Simulation summary

Cd2GeTe4 (I-4); DFT-PBEsol (remark: without LO-TO splitting); top optical phonon: 230 cm-1
CsPb2F5 (I4/mmm), +0.8% uniaxial strain along [100]; DFT (r2SCAN); energy relative to the unstrained cell: 0.285 meV/atom; uniaxial stress, positive in tension: 0.595 GPa
GeSSeSn (R-3m, No. 166); PET-MAD-S 1.6 (machine-learned potential); lowest optical phonon at the zone centre (negative if imaginary): -92.20 cm⁻¹
As2SSe2 (R-3m), -1.5% biaxial strain in the (0001) plane; vdW-DF-cx; volume: 21.7 Å³/atom
BaCl2O4Sb2Sr (Amm2, No. 38); WC (remark: doubtful: it includes the strain energy of another functional's geometry); energy of mixing from SrSbO2Cl and BaSbO2Cl in the Cmcm structure: 4.199 meV/atom
LaNaSSe2Sr (Cmcm, No. 63); r2SCAN+SOC (remark: doubtful: it includes the strain energy of another functional's geometry); energy of formation: -2.01 eV/atom
Cd2CuO4Zn (P-42m, No. 111); MS-B86bl; net moment: 0.13 μB/atom
Al2BInN4 (P-42m, No. 111), under biaxial strain of +3% in the (001) plane; HSE03; calculated smallest direct gap: 2.731 eV
C2HfNZr2 (P-3m1, No. 164); PET-OMAD-S (machine-learned potential); bulk modulus: 230 GPa
MgYSc2O (P4/mmm); DFT (r2SCAN); density of states within about 0.2 eV of the Fermi level: 0.567 states/eV per atom; Drude plasma energy (mean over directions): 2.934 eV; Drude plasma energy (in the basal plane): 2.874 eV; Drude plasma energy (along c): 3.051 eV; resistivity times mean free path, ρλ (mean over directions): 19.77 10⁻¹⁶ Ω m²; resistivity times mean free path, ρλ (in the basal plane): 20.40 10⁻¹⁶ Ω m²
B2 calcium telluride, pressure: 1.5 GPa; r2SCAN+rVV10; enthalpy relative to the NiAs type structure: 282.9 meV/atom
rhombohedral nickel carbide, under biaxial strain of +2.4% in the (0001) plane; MS0; volume: 9.7 Å³/atom
As2Ni2Sr (I4/mmm, No. 139), under biaxial strain of +3% in the (100) plane; DFT (r2SCAN); lowest optical phonon at the zone centre (negative if imaginary): -38.98 cm⁻¹
Ru2Ni3Ag (P4/mmm), on the lattice of Fe2Ni3Ag; PET-OMat-S (machine-learned potential); lowest optical phonon at the zone centre (negative if imaginary): 100.2 cm⁻¹
Pt3S4Se4 (R3, No. 146); hybrid DFT (HSE06) (remark: doubtful: the cell and its end members may not have kept one structure); energy of mixing from Pt3Se8 and Pt3S8 in the R-3 structure: 24.42 meV/atom
S2SeZn3 (R3m, No. 160); DFT (r2SCAN); static permittivity: 8.8